Simulation summary

HgInPTe (R3m), +3% (10-10) biaxial strain by PBEsol → energy relative to the unstrained cell 14.38 meV/atom, mean in-plane stress, positive in tension 2.547 GPa
ordered Sn0.5Si0.5O2 (Cmmm), +3% (010) biaxial strain, out-of-plane dimension fixed by OFR2 → energy relative to the unstrained cell 37.78 meV/atom, mean in-plane stress, positive in tension 18.92 GPa